Simulation summary

When substitutional Co in cubic diamond (carbon) (charge -1, spin 1, about C3v symmetry, nucleus: C with 4 C at 1.51 to 1.55 Å, 2.6 Å from the atom with the most spin, mean of 3 alike) is calculated with PBEsol on HSE06 geometries, the isotropic ¹³C hyperfine coupling a is 4.79 MHz, the axial ¹³C hyperfine coupling b (A∥ = a + 2b) is 0.88 MHz and the net spin on the atom (in its Voronoi cell) is 0.014 electrons.
When an N dangling bond (backed by two Si) near the interface of Si₃N₄ on Si(001) (at a depth of 0.6 Å in the Si from interface 1) is calculated with HSE06 hybrid DFT (remark: one site in one model; this method failed its lab check), the transition level above valence band of Si (0/-1) is 0.28 eV.
When an In atom (bonded to 6 O; 3.27 Å from the defect) at an O vacancy (charge +2; the missing O was bonded to 4 In; nearest metals In at 2.0 Å, In at 2.5 Å, In at 2.9 Å, In at 3.0 Å and Zn at 3.2 Å) in a-InZnO (In:Zn = 5:1) is calculated with LAK on r²SCAN geometries (remark: such values missed their lab check, which had only other elements; a learned potential made the glass; includes a lasting rearrangement of the glass), the quadrupole coupling C_Q of ¹¹⁵In is 175 MHz.
We ran r2SCAN meta-GGA on 3C-SiC (space group F-43m) doped with 3.0×10²¹ cm⁻³ Mg occupying 6.25% of the C sites (periodic dopant array, charge state q = 0, cell fixed to the undoped r2SCAN lattice, local symmetry 3m, no SOC) (remark: not checked against measurements; another form is close in energy, and other methods may prefer it) and found that its shift on doping of the lowest level into which the conduction band edge splits is -0.320 eV, its spectral weight of the lowest level into which the conduction band edge splits is 44 %, its shift on doping of the second-lowest level into which the conduction band edge splits is 0.097 eV, its spectral weight of the second-lowest level into which the conduction band edge splits is 20 %, its shift on doping of the third-lowest level into which the conduction band edge splits is 0.166 eV and its spectral weight of the third-lowest level into which the conduction band edge splits is 30 %.